Ba5Mg (space group P4/mmm), (110) surface, 12.3 Å film | HSE | density of states within about 0.2 eV of the Fermi level: 1.193 states/eV per atom
MgSe (space group P3121) | MACE-MPA-0 (machine-learned potential) | volume: 21 Å³ per atom